Compound & Case & Theory & Remark & Quadrupole coupling C_Q of ¹⁷O [MHz] \\
\hline
InGaZnO$_4$ (amorphous, quench rate = 3 K/ps) & O atom (bonded to 1 In, 1 Ga and 1 Zn; 2.86 Å from the defect) at an O vacancy holding one H (charge -1; as H on metal; the missing O was bonded to 1 In, 1 Ga and 2 Zn; nearest metals Ga at 1.7 Å, Zn at 1.9 Å, In at 2.4 Å, Zn at 2.5 Å and Ga at 3.5 Å) & HSE06 on r²SCAN geometries & such values missed their lab check; a learned potential made the glass; it may ionize in a larger cell; metals trap two of the electrons, and in HSE06 such forms are almost never as stable as charge +1 & 4.86 \\